{"formula": "cesium lithium scandium chloride Cs2LiScCl6", "sg": "Fm-3m, cubic", "xc": "HSE", "theoretical least direct gap [eV]": 5.38, "theoretical band gap with spin-orbit coupling [eV]": 5.35}
{"formula": "iron tin nitride Fe7SnN2", "sg": "P4/mmm, tetragonal", "xc": "r²SCAN", "density [g/cm³]": 7.74}
{"formula": "ZrOF2", "sg": "Pnna", "xc": "r²SCAN", "gap slope with pressure [meV/GPa]": 21.1, "theoretical gap slope with log volume [eV]": -0.52, "theoretical least direct gap slope with log volume [eV]": -0.50, "hydrostatic bulk modulus [GPa]": 24.7}
{"formula": "lithium silver gallium fluoride LiAg2GaF6", "sg": "P2_1/c, monoclinic", "xc": "HSE", "theoretical band gap [eV]": 4.18}
{"formula": "cesium platinum mercury hydride Cs2PtHgH6", "sg": "P-3m1, trigonal", "xc": "r²SCAN", "field gradient Vzz (Cs) [×10²¹ V/m²]": 10.7, "field gradient's asymmetry (Cs)": 0.00, "quadrupole coupling size (Cs) [MHz]": 0.889, "highest NQR line (Cs) [MHz]": 0.190, "field gradient Vzz (H) [×10²¹ V/m²]": 1.29, "field gradient's asymmetry (H)": 0.06}
{"formula": "Pd6Sb2Se", "sg": "P-62m", "xc": "r²SCAN", "mean interband ε2 from 800 to 2500 nm": 37}
{"formula": "rubidium copper chromium sulfide Rb2CuCrS4", "sg": "Fddd, orthorhombic", "xc": "r²SCAN+rVV10", "mean Bader basin volume (Rb) [Å³]": 27.3, "mean Bader basin volume (Cu) [Å³]": 13.2, "mean Bader basin volume (Cr) [Å³]": 9.9, "mean Bader basin volume (S) [Å³]": 31.7}
{"formula": "magnesium manganese oxide MgMnO2", "sg": "P2_1/m, monoclinic", "xc": "r²SCAN+U", "net moment [μB per atom]": 0.00}
{"formula": "K8Sb2Te", "sg": "Immm, orthorhombic", "xc": "HSE", "theoretical band gap [eV]": 1.20}
{"formula": "YZr2Co3 intermetallic", "sg": "P4/mmm, tetragonal", "xc": "r²SCAN", "plasma frequency [eV]": 3.79, "rms Fermi velocity [×10⁵ m/s]": 4.93, "resistivity times mean free path [×10⁻¹⁶ Ω m²]": 17.9, "lowest plasma frequency [eV]": 2.86, "highest plasma frequency [eV]": 4.18, "resistivity times mean free path along best axis [×10⁻¹⁶ Ω m²]": 15.0}
{"formula": "HfAuSi", "sg": "Cmcm", "xc": "r²SCAN", "unscreened plasma energy of free electrons [eV]": 4.67, "least unscreened plasma energy over polarisations [eV]": 2.84, "lowest plasmon [eV]": 14.51, "sunlight absorbed by an opaque piece [%]": 44, "daylight through a 10 nm film [%]": 21, "width of hyperbolic range [eV]": 0.00}
{"formula": "zirconium indium silicide Zr4InSi", "sg": "P4/mcc, tetragonal", "xc": "r²SCAN", "unscreened plasma energy of free electrons [eV]": 3.12, "least unscreened plasma energy over polarisations [eV]": 2.87, "lowest plasmon [eV]": 16.05, "plasmonic quality −ε1/ε2 at 633 nm": 0.12, "sunlight absorbed by an opaque piece [%]": 43, "daylight through a 10 nm film [%]": 28}
{"formula": "lithium scandium zirconium selenide Li2Sc2ZrSe6", "sg": "C2/m, monoclinic", "xc": "HSE", "theoretical band gap [eV]": 1.62}
{"formula": "CuAu2Zn6 intermetallic", "sg": "C2/m, monoclinic", "xc": "r²SCAN", "shear modulus [GPa]": 36.3, "Young's modulus [GPa]": 99.0, "Poisson ratio": 0.36, "density [g/cm³]": 10.9, "hydrostatic bulk modulus [GPa]": 122, "universal anisotropy index": 1.3}
{"formula": "ZrNb intermetallic", "sg": "Pmmn, orthorhombic", "xc": "r²SCAN", "energy of formation [eV per atom]": 0.07}
{"formula": "Cu12Au3Zn intermetallic", "sg": "P4/mmm, tetragonal", "xc": "r²SCAN", "resistivity times mean free path along worst axis [×10⁻¹⁶ Ω m²]": 8.56}
{"formula": "manganese vanadium oxide MnV4O12", "sg": "P1, triclinic", "xc": "r²SCAN+U", "electrons per atom (filled shells, Mn 3d)": 4.8, "band centre from the valence band top (filled shells, Mn 3d) [eV]": -3.77, "electrons per atom (filled shells, V 3d)": 2.8, "band centre from the valence band top (filled shells, V 3d) [eV]": -3.44, "electrons per atom (filled shells, O 2p)": 4.7, "band centre from the valence band top (filled shells, O 2p) [eV]": -2.60}
{"formula": "calcium metastannate", "sg": "Imma, orthorhombic", "xc": "r²SCAN shifted to the HSE06 gap", "refractive index at 589 nm (along a)": 1.94, "refractive index at 589 nm (along b)": 1.95, "refractive index at 589 nm (along c)": 1.96}
{"formula": "Sc6CoNi2", "sg": "Immm", "xc": "r²SCAN", "states at the Fermi level [per eV per atom]": 0.77}
{"formula": "NiTeO4", "sg": "Imma, orthorhombic", "xc": "HSE", "sizes of the largest moments within atomic spheres (Ni) [μB]": 1.71}
{"formula": "Sc2Ti2Ge2C", "sg": "I4/mmm, tetragonal", "xc": "r²SCAN", "quadrupole coupling size (Ti) [MHz]": 77.8, "highest NQR line (Ti) [MHz]": 16.7, "field gradient Vzz (Ge) [×10²¹ V/m²]": -2.93, "field gradient's asymmetry (Ge)": 0.00, "quadrupole coupling size (Ge) [MHz]": 13.9, "highest NQR line (Ge) [MHz]": 2.32}
{"formula": "rubidium iron diphosphate", "sg": "P2_1/c, monoclinic", "xc": "r²SCAN+U", "bulk modulus [GPa]": 60}
{"formula": "barium bismuth fluoride BaBiF7", "sg": "P2_1/c, monoclinic", "xc": "r²SCAN", "nearest neighbours (Bi–F) [Å]": 2.00, "nearest neighbours (Ba–F) [Å]": 2.70}
{"formula": "TaVMn2Fe2Ge2", "sg": "P-4m2", "xc": "r²SCAN", "resistivity times mean free path along worst axis [×10⁻¹⁶ Ω m²]": 23.7, "spin polarisation of current [%]": -17}